First-principles data

According to HISS, intermetallic V$_5$Co (space group #65) has a mean density of states in a window of roughly ±0.4 eV centred on E$_F$ of 0.598 states/eV per atom.
At the HSE12s level, Zr$_5$S$_2$ (zirconium sulfide) (space group #2) shows a mean density of states in a window of roughly ±0.4 eV centred on E$_F$ of 0.541 states/eV per atom.
At the r2SCAN+D3(BJ) level, a Ge-for-C substitution (Ge$_{C}$) in beta-Mn-type Al$_2$Mo$_3$C (1 in 4) shows a mean density of states in a window of roughly ±0.4 eV centred on E$_F$ of 0.575 states/eV per atom.
At the DFT-PBEsol level, Pd substituting for Au in Hf4Pt3Au (space group Pm) (1 in 4) shows a mean density of states in a window of roughly ±0.4 eV centred on E$_F$ of 0.663 states/eV per atom.